First-principles data

formula & space group & case & functional & remark & result \\
\hline
Ga1 Pb1 Ta6 & No. 200 & - & DFT (PBE) & - & volume per atom 18.5 Å^3/atom \\
ordered MgBr1.5I0.5 & No. 156 & uniaxial [11-20] strain of +1.5% & GW (G0W0@PBE) & - & calculated bandgap energy 4.70 eV \\
SnZn4SeTe4 & R3m & - & rev-vdW-DF2 & - & formation energy -0.25 eV/atom \\
TlGaBi2 & P4/mmm & at 3 GPa & DFT (PBE) & - & volume per atom 27.7 Å^3/atom \\
tetragonal SrTiO3 & I4/mcm & +1.5% biaxial strain in the (001) plane & rigid-ion Morse (force field) & doubtful: this method may have relaxed the cell to another structure than the given one & lowest zone-centre optic mode frequency (negative when imaginary) 161.9 cm^-1 \\
ordered Ge1.5Si1.5N4 & No. 5 & under biaxial strain of -1% in the (010) plane & SevenNet-l3i5 (machine-learned potential) & - & volume per atom 10.5 Å^3/atom \\
F4 Nb1 S2 Ta1 & No. 123 & under uniaxial strain of -3% in the [100] direction, other dimensions fixed & DFT (PBEsol) & - & average nearest-neighbor distance ⟨d_NN⟩ 2.069 Å; shortest center-to-vertex distance in the Nb coordination polyhedron 1.965 Å; longest center-to-vertex distance in the Nb coordination polyhedron 2.026 Å \\
Al2 Ga1 In1 N4 & No. 8 & uniaxial [001] strain of +1.5% & DFT (PBE) & - & total energy per atom referenced to zero strain 2.064 meV per atom; stress along the uniaxial loading direction (positive for tension) 3.701 GPa \\